Calculated properties

* hexagonal EuPtBi intermetallic in P6₃mc, #186: DFT (r2SCAN) maximum on-site magnetic moment 6.72 μB, magnetic polarization J 0.00 T, unsigned degree of spin polarisation at E_F 0.0 %, lowest energy among non-FM spin configurations, referenced to FM -15 meV per magnetic atom
* Rb2CuFeCl6 in I4/mmm: r2SCAN+U+rVV10 maximum on-site magnetic moment 3.49 μB, magnetic polarization J 0.15 T